RPBE at r2SCAN's lattice gives Hf on Y's site next to interstitial H in cubic Y2O3 (Ia-3) (charge 0, C1 symmetry) an average distance between the defect H atom and 4 neighboring Y atoms of 2.311 angstrom.